{"formula": "PtNi3Si4", "sg": "P4mm", "xc": "DFT (PBE)", "lattice constant a [Å]": 3.239, "lattice parameter c [Å]": 9.591}
{"formula": "ordered Sn0.25Ge0.5Si0.25O2", "sg": "Imm2", "case": "antimony at the germanium position (Sb_Ge) (site 1 of 2), 1/6 substitution", "xc": "DFT (PBEsol)", "ΔE_sub [eV]": 2.3}
{"formula": "TaVC2", "sg": "R-3m", "case": "(11-20) surface, 9.2 Å film", "xc": "BLYP", "electronic DOS in a window of about ±0.2 eV centered on the Fermi energy [states/eV per atom]": 0.464}
{"formula": "ordered Ta0.5Nb0.5C", "sg": "C2/m", "case": "(100) surface plane, t_film = 11.1 Å", "xc": "DFT (PBE)", "calculated bandgap [eV]": 0.0}